r2SCAN+rVV10 gives the band of the O-H stretch of OH bonded to Si (one mode per cell) at the reacting site before the step O-MoOCl3* + NH3 → O-MoOCl2(NH2)* + HCl (earlier: MoOCl4 binds at O-H and loses Cl as HCl) on hydroxylated α-cristobalite SiO2(101) (single silanols, 4.9 OH/nm²) (computational cell 1.6 nm² in area) an avg. bond length (stretching bonds) of 0.962 Å and a k∥ (Cartesian, interatomic, along the bond) of 49.7 eV/Å².